DFT results

Task: estimate the r²SCAN result for an O atom (bonded to 1 Ga and 2 Zn; to 1 Ga and 3 Zn without the defect; 3.43 Å from the defect) at an O vacancy (charge 0; the missing O was bonded to 1 In, 1 Ga and 2 Zn; nearest metals Zn at 1.6 Å, In at 1.9 Å, Zn at 2.3 Å, Ga at 2.5 Å and Zn at 3.2 Å) in amorphous In-Ga-Zn oxide (In:Ga:Zn = 1:1:2) (remark: not checked against measurements; a learned potential made the glass; it may ionize in a larger cell; includes a lasting rearrangement of the glass; with the core hole its sign may differ).
Answer: initial-state O 1s binding-energy shift (relative to its element's mean in the defect-free film) -0.07 eV and initial-state O 1s binding-energy shift (relative to the same atom without the defect) -0.52 eV

Task: estimate the RPBE result for the Σ9 (221)[1-10] symmetric tilt grain boundary in fluorite NiSi2 (remark: not checked against measurements).
Answer: work of separation 1.26 J/m²

Task: estimate the rev-vdW-DF2 result for atomic O adsorbed on Mo(110) precovered with 7.1 N per nm² (1.12 nm² cell) (remark: this method missed its lab check on clean surfaces; the layer rearranges into a higher form than its reference, and a lower one may exist).
Answer: formation energy (against H2O(g) and H2(g)) -1.34 eV and change in adsorption energy from the clean surface (positive if weaker) 0.49 eV

Q: What does RPBE give for O at the Σ3 (112)[1-10] symmetric tilt grain boundary in fcc Al (one solute atom per 0.78 nm²) (remark: only its sign in r2SCAN was checked against measurements)?
A: The Rice-Wang change in the work of separation per solute atom (negative if embrittling) (solute at its most stable site on either fracture surface) is -0.68 eV.

Task: estimate the rev-vdW-DF2//r²SCAN+rVV10 result for the reaction Si-H* + Hf(MeCp)2Me(OMe) → Si-Hf(MeCp)2(OMe)* + CH4 (ligand exchange on a hydrogen-ended surface) on silicon (100)-(2×1) surface, dimer dangling bonds each saturated by one H (1.18 nm² supercell) (remark: not checked against measurements).
Answer: activation barrier (from the adsorbed state) 1.27 eV, transition-state energy (relative to the separated reactants) 0.65 eV and reverse barrier (from the adsorbed products) 1.22 eV

Q: What does r²SCAN-D4/SMD//B3LYP-D4 give for the oxidation by aqueous H2O2 of the Si–Si bond in silicon modeled as a Si(SiH3)2(OH)–SiH3 cluster (1 further explicit water, etchant at 1 mol/L, multistep oxidation) (remark: this method missed its lab check)?
A: The Gibbs energy of the reactant complex relative to the separated reactants (25 °C) is 24.7 kJ/mol, the Gibbs energy of the first transition state relative to the separated reactants (Si-O forms and 2 H transfers, 25 °C) is 101.6 kJ/mol, the Gibbs energy of the intermediate relative to the separated reactants (adduct, 25 °C) is 88.8 kJ/mol, the Gibbs energy of the second transition state relative to the separated reactants (Si-O forms, Si-Si breaks, O-O breaks and 2 H transfers, 25 °C) is 83.3 kJ/mol and the Gibbs energy of the product complex relative to the separated reactants (25 °C) is -490.6 kJ/mol.

Q: What does ωB97M-V/SMD//B3LYP-D4 give for the aqueous cleavage of the Si-H bond of Si(SiH3)F2-H (a cluster model of silicon) by HF (3 further explicit waters, etchant at 1 mol/L, associative path) (remark: this method missed its lab check)?
A: The Gibbs energy of the reactant complex relative to the separated reactants (25 °C) is 19.6 kJ/mol, the Gibbs energy of the first transition state relative to the separated reactants (Si-F forms and H transfer, 25 °C) is 22.7 kJ/mol, the Gibbs energy of the intermediate relative to the separated reactants (adduct, 25 °C) is 12.1 kJ/mol, the Gibbs energy of the second transition state relative to the separated reactants (Si-H breaks and H transfer, 25 °C) is 51.4 kJ/mol and the Gibbs energy of the product complex relative to the separated reactants (25 °C) is -74.9 kJ/mol.

Q: What does DFT-LDA give for LaLuO3 (perovskite) ((001)-oriented film under +2% biaxial strain, space group P21/m, pseudocubic setting with a ≤ b) (remark: the same calculation in PBEsol on the r2SCAN+rVV10 structure missed its lab check)?
A: The optical permittivity along a is 4.72, the optical permittivity along b is 4.50 and the optical permittivity along c is 4.69.

Task: estimate the r²SCAN+rVV10//rev-vdW-DF2 result for the elementary step SiF3CH3* + * → CH3* + SiF3* on Si-terminated TaSi2(10-12) (remark: not checked against measurements).
Answer: reaction energy (each species adsorbed separately) -0.34 eV

Q: What does ωB97X-D3(BJ) give for the gas-phase reaction HfCl4 + cyclo[NHSiH2NHSiH2] → Hf(NHSiH2NHSiH2Cl)Cl3 (second reactant: a molecular model of a silazane ring of two Si; surface modeled: silicon nitride) (remark: a structure keeps a stray imaginary mode)?
A: The Si-N distance (reacting bond in the second reactant) is 1.73 Å, the Si-N Mayer bond order (reacting bond in the second reactant) is 1.05 and the Hirshfeld charge on the Si at the reaction site in the second reactant is 0.42 e.

Q: What does harmonic transition-state theory on RPBE//rev-vdW-DF2 give for the reaction Ni(CO)2* → Ni(CO)* + CO* on Al/Ni-terminated NiAl(110)?
A: The log10 of the forward rate constant in s⁻¹ (200 °C) is 7.9, the log10 of the forward rate constant in s⁻¹ (300 °C) is 8.8, the log10 of the forward rate constant in s⁻¹ (400 °C) is 9.4 and the log10 of the backward rate constant in s⁻¹ (300 °C, per site at unit coverages) is 10.8.

Task: estimate the r²SCAN+rVV10 result for the reaction Si-CH3 + H2O → Si-OH + CH4 of one molecule with one Si-CH3 bond in amorphous organosilicate dielectric (SiCOH) averaging 0.33 methyl groups per silicon atom (simulated as Si30C10O55H30) (at one 1.83 Å bond picked as typical, with the attacked Si bonded to O at 1.61, O at 1.62, O at 1.64 and C at 1.83 Å, and the leaving C to 3 H and 1 Si at angles of 110°, 111° and 112° to the bond) (remark: this method missed its lab check on reaction energies; the glass is a bond-switching model).
Answer: free energy of reaction (each gas at 1 bar, with the by-product removed to the gas, 25 °C) -1.10 eV, free energy of reaction (each gas at 1 bar, with the by-product removed to the gas, 400 °C) -1.03 eV and free energy of reaction (each gas at 1 bar, with the by-product removed to the gas, 900 °C) -0.94 eV

Task: estimate the PBE0-D3(BJ)/SMD//B3LYP-D4 with 12 explicit outer waters result for the aqueous equilibrium [Ni(H2O)6]²⁺ + C3H6NO3⁻ ⇌ [Ni(C3H6NO3)(H2O)4]⁺ + 2 H2O (ligand, in any protonation state: L-serinate) (remark: the same calculation in ωB97M-V/SMD missed its lab check; the method's mean absolute error on like measurements is 2.2 log units).
Answer: log10 of the binding constant at 25 °C 12.0

Q: What does ωB97X-D3(BJ) give for gaseous NiI (name: nickel monoiodide)?
A: The zero-point energy is 0.017 eV and the harmonic wavenumber is 277 cm-1.

Task: estimate the rev-vdW-DF2 result for the reaction NH3* + F* → NH2* + HF* on Ir(111) precovered with 7.8 F per nm² (1.03 nm² cell) (remark: this method missed its lab check on clean surfaces' barriers; a lower path, on which other bonds change too, may exist).
Answer: activation barrier from the separately adsorbed reactants 1.78 eV and energy of the transition state less that on the clean surface, both relative to the gas -0.35 eV

Task: estimate the r²SCAN+rVV10 result for the reaction NH3(g) + H* → NH2* + H2(g) (exchange with a surface group; the molecule's H atom bonds to the surface group's H atom, and the rest of the molecule stays on the surface) at a surface Ga atom on H-covered GaN(0001) (H on three top atoms in four, 1.05 nm² cell).
Answer: zero-point correction to the activation barrier (from the adsorbed state) -0.19 eV, zero-point correction to the transition-state energy (relative to the separated reactants) -0.06 eV, zero-point correction to the adsorption energy before reaction 0.13 eV and zero-point correction to the reaction energy (from the separated reactants to the separated products) -0.11 eV